Formula  Symmetry  Functional  Result  observed
SnGe₃Se₄  R3, rhombohedral  B3LYP  electronic dielectric constant 8.71; lowest zone-center optical phonon frequency 43 cm⁻¹; ω_max(Γ) with LO–TO splitting 214 cm⁻¹  -
ZnIn₃AsSe₄  R3m, rhombohedral  r2SCAN meta-GGA  electronic dielectric constant 6.80  -
LiCaCuGeS₄  Pc, monoclinic  r2SCAN meta-GGA  electronic dielectric constant 5.37; lowest zone-center optical phonon frequency 58 cm⁻¹; ω_max(Γ) with LO–TO splitting 437 cm⁻¹  -
Ti2PoO6  C2/c  HSE06 hybrid DFT  electronic dielectric constant 5.83; lowest zone-center optical phonon frequency 65 cm⁻¹; ω_max(Γ) with LO–TO splitting 783 cm⁻¹  -
KAgS  Cmcm  r²SCANh  electronic dielectric constant 4.07; lowest zone-center optical phonon frequency 61 cm⁻¹; ω_max(Γ) with LO–TO splitting 353 cm⁻¹  -
Ta₉VO₂₅  I4̄, tetragonal  r²SCAN+U  electronic dielectric constant 4.73; lowest zone-center optical phonon frequency 28 cm⁻¹; ω_max(Γ) with LO–TO splitting 1030 cm⁻¹; wavenumber of the lowest infrared-active vibration 28 cm⁻¹; static birefringence 1.55  -
W₃Si₂O₁₃  P1̄, triclinic  r²SCAN+U  electronic dielectric constant 4.00; frequency of the lowest-lying optical mode 38 cm⁻¹; ω_max(Γ) with LO–TO splitting 1280 cm⁻¹; maximum principal refractive index n_max 2.11; max. principal BEC of W 10.53 e  -
NaYSnS4  P2/c  HSEsol  electronic dielectric constant 4.90; lowest zone-center optical phonon frequency 66 cm⁻¹; ω_max(Γ) with LO–TO splitting 346 cm⁻¹  -
Sr₄Hf₃Si(BO₃)₈  R3̄, rhombohedral  r2SCAN meta-GGA  electronic dielectric constant 3.09; lowest zone-center optical phonon frequency 31 cm⁻¹; ω_max(Γ) with LO–TO splitting 1420 cm⁻¹  -
MoAl₂As₂S₂  R3m, rhombohedral  r2SCAN meta-GGA  electronic dielectric constant 9.94; frequency of the lowest-lying optical mode 57 cm⁻¹; ω_max(Γ) with LO–TO splitting 498 cm⁻¹; maximum principal refractive index n_max 3.48; average Born effective charge of Mo -2.70 e  -
Na₄Ca(CN₂)₃  Im3̄m, cubic  r2SCAN meta-GGA  electronic dielectric constant 3.02; frequency of the lowest-lying optical mode 109 cm⁻¹; ω_max(Γ) with LO–TO splitting 2133 cm⁻¹; inverse effective dielectric constant (1/ε_∞ − 1/ε_0) 0.210  -
TaO₂Br  Im3̄, cubic  r2SCAN meta-GGA  electronic dielectric constant 3.99; lowest zone-center optical phonon frequency 38 cm⁻¹; ω_max(Γ) with LO–TO splitting 953 cm⁻¹; average polar-mode frequency ⟨ω⟩ 145 cm⁻¹  -
NdSbSe  Pnma  r2SCAN meta-GGA  electronic dielectric constant 14.22  -
SrLaAlHfO₆  R3, rhombohedral  r2SCAN meta-GGA  electronic dielectric constant 4.22; lowest zone-center optical phonon frequency -23 cm⁻¹; ω_max(Γ) with LO–TO splitting 796 cm⁻¹  -
Si₃P₃H  Pnma, orthorhombic  r2SCAN meta-GGA  electronic dielectric constant 6.86; lowest zone-center optical phonon frequency 40 cm⁻¹; ω_max(Γ) with LO–TO splitting 2241 cm⁻¹; inverse effective dielectric constant (1/ε_∞ − 1/ε_0) 0.0195  -
FeTi₂TaO₈  Cmmm, orthorhombic  PBEsol+U, on the structure from r²SCAN+U  electronic dielectric constant 7.35  -
Nb₈SiO₂₂  C2, monoclinic  r²SCANh  electronic dielectric constant 4.52; lowest zone-center optical phonon frequency 64 cm⁻¹; ω_max(Γ) with LO–TO splitting 1087 cm⁻¹  -
MgSi₂O₅  Cmme, orthorhombic  r2SCAN meta-GGA  electronic dielectric constant 2.19; lowest zone-center optical phonon frequency 30 cm⁻¹; ω_max(Γ) with LO–TO splitting 1221 cm⁻¹  -
HgAl2Te4  I-4  HSEsol  electronic dielectric constant 8.01; lowest zone-center optical phonon frequency 45 cm⁻¹; ω_max(Γ) with LO–TO splitting 344 cm⁻¹  -
CoGeNb₂O₈  C2/m, monoclinic  HSE06, on the structure from r²SCAN+U  electronic dielectric constant 4.94  -
ZnTaNbO₆  P2₁2₁2, orthorhombic  HSE06 hybrid DFT  electronic dielectric constant 4.49; lowest zone-center optical phonon frequency 58 cm⁻¹; ω_max(Γ) with LO–TO splitting 917 cm⁻¹  -
SiO2  R32  r2SCAN meta-GGA  electronic dielectric constant 2.04; lowest zone-center optical phonon frequency -33 cm⁻¹; ω_max(Γ) with LO–TO splitting 1267 cm⁻¹  SiO2 (α-quartz, P3121): electronic permittivity 2.4
Zr₃SeS₅  Pnma, orthorhombic  r2SCAN meta-GGA  electronic dielectric constant 8.83  -
LuBO₃  P6₃/m, hexagonal  PBE0  electronic dielectric constant 2.70; lowest zone-center optical phonon frequency 75 cm⁻¹; ω_max(Γ) with LO–TO splitting 1429 cm⁻¹  -
NaVO3  Amm2  r²SCAN+U  electronic dielectric constant 4.88; frequency of the lowest-lying optical mode 129 cm⁻¹; ω_max(Γ) with LO–TO splitting 957 cm⁻¹; maximum principal refractive index n_max 2.47; max. principal BEC of V 8.11 e  -
CrWO5  P4/n  HSE06, on the structure from r²SCAN+U  electronic dielectric constant 5.78  -
AcZrNbO₆  P2/m, monoclinic  PBE0  electronic dielectric constant 3.91; lowest zone-center optical phonon frequency 57 cm⁻¹; ω_max(Γ) with LO–TO splitting 751 cm⁻¹  -
RhTeI  R3m, rhombohedral  HSE06+D3  electronic dielectric constant 12.00; lowest zone-center optical phonon frequency 119 cm⁻¹; ω_max(Γ) with LO–TO splitting 235 cm⁻¹  -
antiferroelectric orthorhombic NaNbO₃  Pbcm, orthorhombic  r2SCAN meta-GGA  electronic dielectric constant 4.93; lowest zone-center optical phonon frequency 15 cm⁻¹; ω_max(Γ) with LO–TO splitting 915 cm⁻¹; average polar-mode frequency ⟨ω⟩ 15 cm⁻¹  -
trirutile Ta₂VO₆  -  HSE06, on the structure from r²SCAN+U  electronic dielectric constant 5.55  -
Li₂CuTaTe₂S₂  Cmm2, orthorhombic  HSE06 hybrid DFT  electronic dielectric constant 4.20; lowest zone-center optical phonon frequency 50 cm⁻¹; ω_max(Γ) with LO–TO splitting 443 cm⁻¹  -
ZnIn6SiAs2Se9  P3m1  r2SCAN meta-GGA  electronic dielectric constant 6.53  -